Computed values

Nb$_6$MnGa$_2$ in P$\bar{6}$2m by r2SCAN -> shear modulus 74.8 GPa, Young modulus 195 GPa, Poisson's ratio (μ) 0.30, D$_{calc}$ 8.28 g/cm^3, B 165 GPa, universal anisotropic index 0.24
Sr$_2$RhNbO$_6$ in Fm$\bar{3}$m by r2SCAN -> linear pressure coefficient of E$_g$ 21.1 meV/GPa, computed dE_g/d ln V -3.92 eV, computed slope of the minimum direct gap vs. ln(V/V$_0$) -3.99 eV, B 186 GPa
Ag3Ga4 in P-1 by r2SCAN -> density of states at the Fermi level 0.28 per eV per atom
MgPtGa6 in C2/m by r2SCAN -> CIELAB lightness 87, redness (a*) 1, CIELAB b* -1, chroma in the CIE L*a*b* colour space 1